Computed values

Within transition-state theory on optB88-vdW//r²SCAN+rVV10, the reaction Ru(EtCp)* + H2 → RuH* + EtCpH on amorphous Si3N4 with 4.3 NH2 and 4.3 NH per nm², carrying the product of N-H* + Ru(EtCp)(NC4H4) → N-Ru(EtCp)* + pyrrole (1.16 nm² cell, gas at 10 Pa) (remark: not checked against measurements; a lower path may exist; its edge-sharing tetrahedra may be unusually reactive; one patch of a glass that a learned potential made; the precursor's own reaction is doubtful; the saddle covers only part of the step; the slab has a lower form; with estimated vibrations) is found to have a decadic logarithm of the rate coefficient in s⁻¹ for reaction out of the adsorbed state at 250 °C of 1.6.

The reaction HfCp2Me2 → Hf(C5H5)2Me* + Me* (HfCp2Me2 = bis(cyclopentadienyl)dimethylhafnium) on clean (111) surface of copper (0.88 nm² periodic slab, gas held at 10 Pa) was studied in transition-state theory on rev-vdW-DF2//r²SCAN+rVV10 (remark: this method missed its lab check on sticking probabilities; an approximate top, which may be no true saddle; an unconfirmed saddle; with estimated vibrations), where its decadic logarithm of the rate coefficient in s⁻¹ for reaction out of the adsorbed state at 250 °C equals 4.7.

Within transition-state theory on rev-vdW-DF2//r²SCAN+rVV10, the reaction HfCp(NMe2)3 → Hf(C5H5)(NMe2)2* + NMe2* (HfCp(NMe2)3 = (cyclopentadienyl)tris(dimethylamido)hafnium) at a full inhibitor layer of 1-octanethiol (bound by OctSH → C8H17S* + ½ H2; 5.7 per nm²) on clean (0001) surface of ruthenium (1.57 nm² periodic slab, gas held at 10 Pa) (remark: not checked against measurements; a structure isn't fully relaxed; a surface atom is drawn up, over an unknown barrier; from a constrained structure, not a true saddle; the inhibitors move aside, over an unknown barrier; with estimated vibrations) is found to have a decadic logarithm of the rate coefficient in s⁻¹ for reaction out of the adsorbed state at 250 °C of -68.6.

Within transition-state theory on HSE06-D3(BJ)//r²SCAN+rVV10, the reaction O-[C3H9Si]* + Ru(EtCp)2 → O-Ru(EtCp)* + [C3H9Si]EtCp (Ru(EtCp)2 = bis(ethylcyclopentadienyl)ruthenium) at a full inhibitor layer of (dimethylamino)trimethylsilane (bound by SiMe3(NMe2) + H* → SiC3H9* + C2H7N; 2.5 per nm²), less one molecule per cell, on amorphous Si2N2O surface terminated with 1.7 NH2, 3.4 OH and 3.4 NH groups per nm² (1.18 nm² periodic slab, gas held at 10 Pa) (remark: not checked against measurements; a higher saddle may lie on the way; from a constrained structure, not a true saddle; its edge-sharing tetrahedra may be unusually reactive; one patch of a glass that a learned potential made; the slab has a lower form; with estimated vibrations) is found to have a decadic logarithm of the rate coefficient in s⁻¹ for reaction out of the adsorbed state at 250 °C of -28.9.

Within transition-state theory on ωB97M-V//r²SCAN+rVV10, the reaction Si-H* + Ru(PhEt)(Et-chd) → Si-Ru(PhEt)(Et-chd·H)* (Ru(PhEt)(Et-chd) = (1-ethyl-1,4-cyclohexadiene)(ethylbenzene)ruthenium) on alpha-cristobalite SiO2(101) with 4.9 surface Si-H sites/nm² (1.63 nm² periodic slab, gas held at 10 Pa) (remark: r2SCAN+rVV10 missed its lab check on sticking probabilities; a lower path may exist; with estimated vibrations) is found to have a decadic logarithm of the rate coefficient in s⁻¹ for reaction out of the adsorbed state at 250 °C of -4.7.

The reaction Mo(CO)6 → Mo(CO)5* + CO* at a full inhibitor layer of butylamine (bound by BuNH2 → C4H10N* + ½ H2; 5.6 per nm²) on bare (100) face of TiN (1.78 nm² periodic slab, gas held at 10 Pa) was studied in transition-state theory on rev-vdW-DF2//r²SCAN+rVV10 (remark: not checked against measurements; from a constrained structure, not a true saddle; its electronic state is in doubt; with estimated vibrations), where its decadic logarithm of the rate coefficient in s⁻¹ for reaction out of the adsorbed state at 250 °C equals -30.5.

The reaction Zr(NMe2)4 → Zr(NMe2)3* + NMe2* (Zr(NMe2)4 = tetrakis(dimethylamido)zirconium) at a full inhibitor layer of butanethiol (bound by BuSH → C4H9S* + ½ H2; 6.1 per nm²) on bare W(110) (1.48 nm² cell, gas at 10 Pa) was studied in transition-state theory on rev-vdW-DF2//r²SCAN+rVV10 (remark: not checked against measurements; a surface atom is drawn up, over an unknown barrier; from a constrained structure, not a true saddle; with estimated vibrations), where its decadic logarithm of the rate coefficient in s⁻¹ for reaction out of the adsorbed state at 250 °C equals -74.8.

The reaction O-H* + HfCl4 → O-HfCl3* + HCl on hexagonal-phase La2O3(0001) hydroxylated to 10.0 OH groups/nm² (1.20 nm² periodic slab, gas held at 10 Pa) was studied in transition-state theory on optB88-vdW//r²SCAN+rVV10 (remark: r2SCAN+rVV10 missed its lab check on sticking probabilities; a higher saddle may lie on the way; includes a rearrangement of the surface; other bonds change too; the saddle may be that of another motion; the slab has a lower form; the surface has many forms, and lower ones may exist), where its decadic logarithm of the rate coefficient in s⁻¹ for reaction out of the adsorbed state at 250 °C equals 2.4.

Within transition-state theory on optB88-vdW//r²SCAN+rVV10, the reaction [C4H9S]* + ZnEt2 → Et* + [C4H9S]ZnEt (ZnEt2 = diethylzinc) at a full inhibitor layer of butanethiol (bound by BuSH + OH* → C4H9S* + H2O; 3.3 per nm²) on amorphous HfO2 with 6.7 OH per nm² (1.19 nm² cell, gas at 10 Pa) (remark: not checked against measurements; from a constrained structure, not a true saddle; one patch of a glass that a learned potential made; the constraint may raise the top; with estimated vibrations) is found to have a decadic logarithm of the rate coefficient in s⁻¹ for reaction out of the adsorbed state at 250 °C of 5.2.

Within transition-state theory on optB88-vdW//r²SCAN+rVV10, the reaction Ru(tmm)(CO)3 → C7H5O3Ru* + H* (by C-H scission, and then H2O leaves to the gas; Ru(tmm)(CO)3 = tricarbonyl(trimethylenemethane)ruthenium) at a full inhibitor layer of 3-hexyne (bound by hexyne + H* → C6H11*; 2.8 per nm²), less one molecule per cell, on model of the native oxide film on cobalt, wurtzite CoO(0001) with bridging OH at a surface density of 5.7 nm⁻² (1.40 nm² periodic slab, gas held at 10 Pa) (remark: not checked against measurements; from a constrained structure, not a true saddle; the highest top is that of the by-product's leaving; the true top may be higher; this method nearly closes the oxide's gap; with estimated vibrations) is found to have a decadic logarithm of the rate coefficient in s⁻¹ for reaction out of the adsorbed state at 250 °C of -4.0.

Within transition-state theory on HSE06-D3(BJ)//r²SCAN+rVV10, the reaction Si-H* + Ge2H6 → Si-GeH2(GeH3)* + H2 on Si(110) at 1 ML H coverage (one H on every top-layer Si) (1.25 nm² periodic slab, gas held at 10 Pa) (remark: r2SCAN+rVV10 missed its lab check on sticking probabilities; a lower path may exist; with estimated vibrations) is found to have a decadic logarithm of the rate coefficient in s⁻¹ for reaction out of the adsorbed state at 250 °C of -11.3.

The reaction MoO2Cl2 → MoO2Cl* + Cl* at a full inhibitor layer of butylphosphonic acid (bound by BuPO3H2 → PC4H10O3* + ½ H2; 5.4 per nm²) on clean (0001) surface of cobalt (1.47 nm² periodic slab, gas held at 10 Pa) was studied in transition-state theory on optB88-vdW//r²SCAN+rVV10 (remark: not checked against measurements; from a constrained structure, not a true saddle; the inhibitors move aside, over an unknown barrier; the top may be a constrained point on the way into the layer; with estimated vibrations), where its decadic logarithm of the rate coefficient in s⁻¹ for reaction out of the adsorbed state at 400 °C equals -16.1.

The reaction O-H* + Ru(EtCp)(NC4H4) → O-Ru(NC4H4)* + EtCpH (Ru(EtCp)(NC4H4) = (ethylcyclopentadienyl)(pyrrolyl)ruthenium) on amorphous Al2O3 with 7.2 OH/nm² (1.11 nm² periodic slab, gas held at 10 Pa) was studied in transition-state theory on HSE06-D3(BJ)//r²SCAN+rVV10 (remark: r2SCAN+rVV10 missed its lab check on sticking probabilities; a lower path may exist; one patch of a glass that a learned potential made; the slab has a lower form), where its decadic logarithm of the rate coefficient in s⁻¹ for reaction out of the adsorbed state at 250 °C equals -15.3.

The reaction O-H* + Ru(PhEt)(Et-chd) → O-Ru(PhEt)(Et-chd·H)* (Ru(PhEt)(Et-chd) = (1-ethyl-1,4-cyclohexadiene)(ethylbenzene)ruthenium) on a-WO3 with 4.1 OH/nm² (W native oxide model) (1.46 nm² periodic slab, gas held at 10 Pa) was studied in transition-state theory on HSE06-D3(BJ)//r²SCAN+rVV10 (remark: r2SCAN+rVV10 missed its lab check on sticking probabilities; a higher saddle may lie on the way; a lower path may exist; an electron probably moves on adsorption; an upper limit; crowded by its periodic images; its electronic state is in doubt; one patch of a glass that a learned potential made; the adsorbed molecule is an ion; with estimated vibrations), where its decadic logarithm of the rate coefficient in s⁻¹ for reaction out of the adsorbed state at 250 °C equals 0.0.

The reaction Ta(NMe2)5 → Ta(NMe2)4* + NMe2* (Ta(NMe2)5 = pentakis(dimethylamido)tantalum) at a full inhibitor layer of acetic acid (bound by AcOH → C2H3O2* + ½ H2; 5.2 per nm²) on bare cubic TaN(100), distorted (1.54 nm² periodic slab, gas held at 10 Pa) was studied in transition-state theory on optB88-vdW//r²SCAN+rVV10 (remark: not checked against measurements; from a constrained structure, not a true saddle; its electronic state is in doubt; the ideal slab's distortion is peculiar to this cell; with estimated vibrations), where its decadic logarithm of the rate coefficient in s⁻¹ for reaction out of the adsorbed state at 250 °C equals -30.0.

Within transition-state theory on rev-vdW-DF2//r²SCAN+rVV10, the reaction Mo(NtBu)2(NMe2)2 → C12H29MoN4* + H* (by C-H scission; Mo(NtBu)2(NMe2)2 = bis(tert-butylimido)bis(dimethylamido)molybdenum) on native-oxide model for ruthenium consisting of a disordered RuO2 layer on Ru(0001) with 3.8 OH per square nanometre (1.57 nm² periodic slab, gas held at 10 Pa) (remark: this method missed its lab check on sticking probabilities; includes a change of the surface's moments; its electronic state is in doubt; one patch of a glass that a learned potential made; with estimated vibrations) is found to have a decadic logarithm of the rate coefficient in s⁻¹ for reaction out of the adsorbed state at 250 °C of 2.9.

The reaction Ge-H* + MoF6 → Ge-MoF5* + HF on hydrogen-passivated Si0.5Ge0.5(100)-(2×1) surface with a single H on every dimer atom (1.22 nm² periodic slab, gas held at 10 Pa) was studied in transition-state theory on optB88-vdW//r²SCAN+rVV10 (remark: r2SCAN+rVV10 missed its lab check on sticking probabilities; a higher saddle may lie on the way; an electron probably moves on adsorption; one random arrangement of the alloy; the path was followed in a higher electronic state; with estimated vibrations), where its decadic logarithm of the rate coefficient in s⁻¹ for reaction out of the adsorbed state at 250 °C equals -3.3.